Compound & System & Method & Remark & Band position (harmonic approximation) [1/cm] \\
\hline
SiO2(101) (α-cristobalite, 4.9 single silanols/nm²) & band of the wag of CH2 bonded to C and O (the lower in wavenumber of 2 such; one mode per cell) at the reacting site after the step O-HfCl3* + glycol → O-HfCl2(OCH2CH2OH)* + HCl (earlier: HfCl4 binds at O-H and loses Cl as HCl), 1.6 nm² supercell & PBEsol & such values missed their lab check in r2SCAN+rVV10; another conformer than in r2SCAN+rVV10; the product may have lower forms & 1320 \\